PBEsol ΔSCF on r2SCAN geometries predicts that S substituting for As paired with C substituting for As in GaAs (charge 0, atom: S with 4 Ga at 2.45 to 2.69 Å, part of the defect) (remark: such values missed their lab check, which had only other elements; one k-point can split like atoms by about 0.3 eV) has a ΔE_B(S 2p) relative to S_As (q = +1) of -0.35 eV.

r2SCAN+rVV10 predicts that the ligand transfer O* + PF5 → O-PF4* + F*, which hands F to a top Zn atom (originally bonded to 3 O) on clean wurtzite ZnO(10-10) surface (surface unit cell of 1.34 nm²) has a F-Zn distance of the newly formed bond in the product of 2.04 angstrom and a P-O distance of the newly formed bond in the product of 1.53 angstrom.